Computed values

Q: What does r²SCAN+rVV10 give for a 3-atom Mo cluster on α-cristobalite SiO2(101) with 4.9 F per nm² (lowest flat-lying form) (remark: the flat form isn't level)?
A: The shortest Mo-Mo distance within the cluster is 2.09 Å, the shortest distance to a surface F atom is 2.22 Å, the net Bader charge on the cluster is 0.87 e, the net Hirshfeld spin moment on the cluster is 1.9 μB and the adhesion energy against the free cluster frozen in this shape (positive if bound) is 1.58 eV.

Q: What does PBEsol ΔSCF on HSE06 geometries give for a Si atom (bonded to 4 O at 1.57 to 1.74 Å; 2.2 Å from the defect's centre; 1.6 Å into the amorphous SiO2 from the interface) at an O vacancy (charge +2; 3.1 Å into the amorphous SiO2 from the interface) in a stack of amorphous HfO2 on amorphous SiO2 (remark: atoms' shifts narrowly missed their lab check; one small model of the interface; includes a wider rearrangement of the stack; the frozen core made Si's shifts 12% too large in test molecules)?
A: The final-state (screening) part of the Si 2p shift (relative to the same atom without the defect) is -0.02 eV.